Calculated properties

HISS run on NiCuIn2 in P-6m2 finished: volume = 17.0 Å³/atom
SOGGA run on C10H22MnN4O16P4 in P-1, at 2.5 GPa finished: largest spin moment on one atom = 4.498 μB